Simulation summary

Calculations on the As(Si) defect in ordered Ge0.25Si0.75 (space group P-4m2) (chemically ordered alloy, 2g lattice site, coordination shell of 2 Si and 2 Ge with mean radius 2.38 Å, atoms exchanged with the pure elemental phases) with rev-vdW-DF2 with HSE06 band edges (remark: not checked against measurements) yield a defect formation energy at mid-gap of 0.18 eV and a lowest-formation-energy charge state at midgap of 1 e. With HSE06 hybrid DFT, we obtain for the H(N) defect in orthorhombic tantalum(V) nitride (occupying 8f with 3 Ta neighbours averaging 2.01 Å, pure elements as chemical-potential references) (remark: not checked against measurements) a defect formation energy at mid-gap of 0.23 eV, a lowest-formation-energy charge state at midgap of 2 e and an energy of formation for net charge +2 with the electron chemical potential at the VBM of -2.04 eV. Calculations on the In(B) defect in Al7BN8 (space group Cm) (ordered alloy, elemental reference states for all atomic chemical potentials) with r²SCAN with HSE06 band edges (remark: not converged with the cell's size; not checked against measurements) yield a defect formation energy at mid-gap of 0.46 eV and a lowest-formation-energy charge state at midgap of 0.00 e. With HSE06 hybrid DFT, we obtain for the Ce(La) defect in hexagonal lanthanum oxide (chemical potentials referenced to the elemental phases) (remark: a hybrid suits this metal reservoir poorly; not checked against measurements) a defect formation energy at mid-gap of -0.83 eV, a lowest-formation-energy charge state at midgap of 1 e, an energy of formation for net charge +1 with the electron chemical potential at the VBM of -3.47 eV, an energy of formation for net charge 0 with the electron chemical potential at the VBM of -0.71 eV and an energy of formation for net charge -1 with the electron chemical potential at the VBM of 4.36 eV. Calculations on As on In's site in wurtzite InN (space group P63mc) (with the pure elements as reservoirs) with r²SCAN with HSE06 band edges (remark: an unsure finite-size correction; not checked against measurements) yield a defect formation energy at mid-gap of -0.93 eV and a lowest-formation-energy charge state at midgap of 2 e. With rev-vdW-DF2 with HSE06 band edges, we obtain for the Fe(i) defect in monoclinic hafnium oxide (space group P21/c) (chemical potentials referenced to the elemental phases) (remark: a lower state may be missing; not checked against measurements) a defect formation energy at mid-gap of 2.50 eV and a lowest-formation-energy charge state at midgap of 2 e. With r²SCAN with HSE06 band edges, we obtain for the Y(Sn) defect in cassiterite (tin dioxide) (chemical potentials referenced to the elemental phases) (remark: not checked against measurements) a defect formation energy at mid-gap of -2.71 eV and a lowest-formation-energy charge state at midgap of -1 e. With r²SCAN with HSE06 band edges, we obtain for Hf on Li's site in ferroelectric LiTaO3 (space group R3c) (with the pure elements as reservoirs) (remark: not checked against measurements) a defect formation energy at mid-gap of -4.68 eV and a lowest-formation-energy charge state at midgap of 3 e. Calculations on the Si(In) defect in indium antimonide-I (chemical potentials referenced to the elemental phases) with r²SCAN+rVV10 with HSE06 band edges (remark: an unsure finite-size correction; not checked against measurements) yield a defect formation energy at mid-gap of 1.01 eV and a lowest-formation-energy charge state at midgap of 1 e. With HSE06 hybrid DFT, we obtain for the C(i) defect in germanium-I (chemical potentials referenced to the elemental phases) (remark: an unsure finite-size correction; a lower state may be missing; not checked against measurements) a defect formation energy at mid-gap of 4.99 eV, a lowest-formation-energy charge state at midgap of 0.00 e, an energy of formation for net charge +1 with the electron chemical potential at the VBM of 4.64 eV, an energy of formation for net charge 0 with the electron chemical potential at the VBM of 4.99 eV and an energy of formation for net charge -1 with the electron chemical potential at the VBM of 5.49 eV. With r²SCAN with HSE06 band edges, we obtain for Zn on Ga's site in zinc-blende GaAs (space group F-43m) (with the pure elements as reservoirs) (remark: not checked against measurements) a defect formation energy at mid-gap of 0.32 eV and a lowest-formation-energy charge state at midgap of -1 e. With rev-vdW-DF2 with HSE06 band edges, we obtain for vanadium (V, which isn't a vacancy) on Ti's site in rutile TiO2 (space group P42/mnm) (with the pure elements as reservoirs) (remark: not checked against measurements) a defect formation energy at mid-gap of 1.75 eV and a lowest-formation-energy charge state at midgap of 1 e.